First-principles data

Compound	Space group	Functional	Result
AgBiSnTe3	P21/m	r2SCAN+rVV10	hole effective mass along [010] 0.12 m₀; hole effective mass at 14 degrees from the direction perpendicular to the bc plane 0.85 m₀; hole effective mass at 14 degrees from the crystallographic c direction 2.0 m₀
Rb2Sb4O11	C2/m	r2SCAN	hole effective mass along [010] 9.3 m₀; hole mass 19° off the ab-plane normal 12 m₀; hole eff. mass (19° from a) 42 m₀
AgCoSe2	R3m	r2SCAN	in-plane (ab) hole effective mass 1.4 m₀; c-axis hole effective mass 1.3 m₀
Tl2ThAs2O6	C2/m	r2SCAN+rVV10	hole effective mass at 21° from [101] 0.49 m₀; hole effective mass at 3° from [10−1] 0.66 m₀; hole effective mass along [010] 4.3 m₀
ErPN2	P21/m	r2SCAN	hole effective mass along [010] 0.21 m₀; hole eff. mass (6° from a) 0.62 m₀; hole mass 6° off the ab-plane normal 12 m₀
SrIn2As2	P2/m	r2SCAN+rVV10	effective mass of holes normal to the (100) plane 0.24 m₀; hole effective mass along [010] 0.71 m₀; c-axis hole effective mass 2.4 m₀
C12H13NO3S	P21	r2SCAN+rVV10	hole effective mass along the a axis 9.5 m₀; hole effective mass along [010] 31 m₀
Cs2KInAs2	Ibam	r2SCAN+rVV10	hole effective mass along the a axis 0.80 m₀; c-axis hole effective mass 2.1 m₀; hole effective mass along [010] 3.2 m₀
rhombohedral CsGeCl3	R3m	r2SCAN+rVV10	in-plane (ab) hole effective mass 0.26 m₀; c-axis hole effective mass 0.24 m₀
TbTmS4	Cm	r2SCAN	hole eff. mass (13° from a) 0.73 m₀; hole effective mass along [010] 1.4 m₀; hole mass 13° off the ab-plane normal 2.2 m₀
Ag2SnGeS4	Ama2	r2SCAN	hole effective mass along the a axis 0.68 m₀; c-axis hole effective mass 0.73 m₀; hole effective mass along [010] 2.6 m₀
monoclinic TlGaS2	-	r2SCAN+rVV10	hole effective mass perpendicular to the ab plane 0.20 m₀; hole effective mass along the a axis 0.76 m₀; hole effective mass along [010] 0.76 m₀
Na2CoCl4	Pnma	r2SCAN+U	c-axis hole effective mass 4.5 m₀; hole effective mass along [010] 34 m₀
C18H24O2	P-1	r2SCAN+rVV10	hole eff. mass (3° from a) 1.3 m₀; hole effective mass at 21° from the normal to the ac plane 9.4 m₀; hole mass 9° off the ab-plane normal 24 m₀
CsFe2Se3	Cmcm	r2SCAN+rVV10	c-axis hole effective mass 1.3 m₀; hole effective mass along the a axis 4.1 m₀; hole effective mass along [010] 4.6 m₀
Ti3Pd4Sb4	I-42m	r2SCAN	in-plane (ab) hole effective mass 0.66 m₀; c-axis hole effective mass 5.7 m₀
Gd3NpO4Br4	Amm2	r2SCAN+rVV10	hole effective mass along [010] 45 m₀
Cs4IrO4	C2/m	r2SCAN	hole effective mass at 5 degrees from the crystallographic c direction 40 m₀
YCo2CmO6	Pmc21	r2SCAN+U	hole effective mass along [010] 4.0 m₀; c-axis hole effective mass 14 m₀; hole effective mass along the a axis 26 m₀
Tl2ZrI2Cl4	C2/m	r2SCAN+rVV10	hole effective mass at 2 degrees from the crystallographic c direction 0.38 m₀; hole effective mass along [010] 4.4 m₀; hole effective mass at 2 degrees from the direction perpendicular to the bc plane 5.9 m₀
KCdICl2	Cmcm	r2SCAN+rVV10	hole effective mass along the a axis 2.2 m₀; c-axis hole effective mass 2.4 m₀; hole effective mass along [010] 8.0 m₀
LiPb2NiO6	P1	r2SCAN+U	hole effective mass at 21° from [1−10] 1.2 m₀; hole effective mass at 20° from [011] 3.5 m₀; hole effective mass at 3° from [11−1] 8.9 m₀
C15H16O2S	P-1	r2SCAN+rVV10	hole eff. mass (17° from a) 9.7 m₀; hole effective mass at 17° from the normal to the ac plane 22 m₀
VP4O12	C2/m	r2SCAN+U	c-axis hole effective mass 2.2 m₀